Computed values

Sn on Ga's site near the interface of amorphous Al2O3 on β-Ga2O3(-201), 7.0 Å on the β-Ga2O3 side of interface 1 / TASK (remark: one site in one model; shallow levels aren't counted) / stable charge across the gap of β-Ga2O3: 1 e